crystal, symmetry, functional, enthalpy of mixing ΔH_mix from the R-3c end members CdCO3 and ZnCO3 [meV/atom]
ZnCdC2O6, #148, PBE+D3, -0.190